NbMo2CN2 in P-6m2, +1% biaxial strain in the (11-20) plane, other dimensions held by DFT (LDA) => calculated band gap 0.00 eV
zinc-blende InP in F-43m, +1% uniaxial strain along [111] by r2SCAN+rVV10 => calculated band gap 1.02 eV [expt.: unstrained InP (cubic (-43m), F-43m): band gap 1.35 eV]
orthorhombic GaCuAsBr in I2₁2₁2₁, +1.12% shear strain between [100] and [010] by DFT-HSE06 => calculated band gap 0.98 eV
ZrTiSe4, sheet, +2% biaxial strain in its plane by DFT (LDA) => calculated band gap 0.00 eV